Simulation summary

In2TeS (Cm) was studied in r2SCAN (remark: doubtful: it includes the strain energy of another functional's geometry), where its E − E(Pmn21 ordering) equals -2.517 meV atom⁻¹.
Within GFN1-xTB (tight binding), rhombohedral ZrSnSi8C10 (R3m, No. 160) is found to have a hole eff. mass (directional harmonic avg.) of 1.214 mₑ.
Within r2SCAN, cubic V (Im-3m, No. 229) is found to have a DOS near E_F (about ±0.2 eV) of 1.666 states/eV per atom, an average Fermi velocity of 4.123 10⁵ m/s, a modulus of rigidity (Hill average) of 30.50 GPa, a Young's modulus E in the Hill approximation of 87.04 GPa, an elastic tensor component C11 of 283.1 GPa and an elastic tensor component C12 of 155.3 GPa. In experiments on it, the shear modulus is 46.9 GPa (293 K, isotropic aggregate), the Young's modulus is 128 GPa (bcc, 298 K), the C11 is 228 GPa (single crystal, 298 K, adiabatic) and the C12 is 119 GPa (bcc).
tetragonal CaF2 (P4/mmm, No. 123) was studied in PBE+D3(BJ), where its E_form equals -4.02 eV atom⁻¹. Experiment gives CaF2 (fluorite, Fm-3m) a formation enthalpy of -1219.6 kJ/mol (298.15 K).